compound  symmetry  system  method  remark  result
Ti₆ScN₉  R-3, no. 148  He at an interstitial site  r2SCAN meta-GGA  -  binding energy of one added He atom -0.65 eV; volume that one added He atom takes up 2.6 Å³; change of the cell's net moment with one He atom added 0.00 μB
Nb₃LuO₆  P6₃/mcm, no. 193  He at an interstitial site  r2SCAN meta-GGA  in a cell of 20 atoms  binding energy of one added He atom -0.52 eV; volume that one added He atom takes up 2.3 Å³
WNb₄O₁₃  P1, no. 1  He at an interstitial site  r2SCAN meta-GGA  -  binding energy of one added He atom -0.44 eV; volume that one added He atom takes up 1.0 Å³; change of the cell's net moment with one He atom added 0.00 μB
Ir₂Y₄N  Fd-3m, no. 227  He at an interstitial site  r2SCAN meta-GGA  in a cell of 28 atoms  binding energy of one added He atom -1.60 eV; volume that one added He atom takes up 2.8 Å³
SnAuPt₅Ti₅YGe₅  Pmm2, no. 25  He at an interstitial site  r2SCAN meta-GGA  -  binding energy of one added He atom -1.01 eV; volume that one added He atom takes up 2.9 Å³; change of the cell's net moment with one He atom added 0.00 μB
Sc6Hf4C8Bi  R-3m  interstitial He  r2SCAN meta-GGA  -  binding energy of one added He atom -0.79 eV; volume that one added He atom takes up 0.0 Å³; change of the cell's net moment with one He atom added 0.85 μB
rutile HfO₂  -  He at an interstitial site  r2SCAN meta-GGA  -  binding energy of one added He atom -1.52 eV; volume that one added He atom takes up 1.6 Å³
NiWP₈  P-31c, no. 163  He at an interstitial site  r2SCAN meta-GGA  -  binding energy of one added He atom -2.60 eV; volume that one added He atom takes up 6.7 Å³; change of the cell's net moment with one He atom added 0.00 μB
alpha-quartz SiO₂  -  He at an interstitial site  r2SCAN meta-GGA  -  binding energy of one added He atom -0.43 eV; volume that one added He atom takes up 7.0 Å³; change of the cell's net moment with one He atom added 0.00 μB
Rh₁₆Sc₆Si₇  Fm-3m, no. 225  He at an interstitial site  r2SCAN meta-GGA  -  binding energy of one added He atom -1.08 eV; volume that one added He atom takes up 2.1 Å³; change of the cell's net moment with one He atom added 0.00 μB
ScRbO₂  Pna2₁, no. 33  He at an interstitial site  r2SCAN meta-GGA  -  binding energy of one added He atom -0.46 eV; volume that one added He atom takes up 5.3 Å³; change of the cell's net moment with one He atom added 0.00 μB
V₃YO₆  C2/m, no. 12  He at an interstitial site  r2SCAN meta-GGA  -  binding energy of one added He atom -0.51 eV; volume that one added He atom takes up 2.4 Å³; change of the cell's net moment with one He atom added 0.00 μB
VLaKO₄  P4/nmm, no. 129  He at an interstitial site  r2SCAN meta-GGA  -  binding energy of one added He atom -0.45 eV; volume that one added He atom takes up 5.5 Å³; change of the cell's net moment with one He atom added 0.00 μB
V₃P  P4₂/n, no. 86  He at an interstitial site  r2SCAN meta-GGA  -  binding energy of one added He atom -3.75 eV; volume that one added He atom takes up 5.0 Å³; change of the cell's net moment with one He atom added 0.00 μB
Zr3TiO  Pm-3m  interstitial He  r2SCAN meta-GGA  -  binding energy of one added He atom -2.56 eV; volume that one added He atom takes up 5.4 Å³; change of the cell's net moment with one He atom added 0.00 μB
Ta₈Na₂C₉  R-3m, no. 166  He at an interstitial site  r2SCAN meta-GGA  -  binding energy of one added He atom -0.86 eV; volume that one added He atom takes up 6.4 Å³; change of the cell's net moment with one He atom added 0.00 μB